Computed values

LDA predicts that triclinic C$_{6}$H$_{8}$B$_{2}$Te$_{4}$ (space group P$\bar{1}$) (pressure: 2 GPa) has a directionally averaged hole effective mass (harmonic mean) of 1.052 m_0. GGA-PBEsol gives tetragonal VKCsF$_{2}$Br$_{4}$ (space group I$\bar{4}$m2) a directionally averaged hole effective mass (harmonic mean) of 3.471 m_0 and a largest local spin magnetic moment μ$_{spin}$ of 0.948 Bohr magnetons.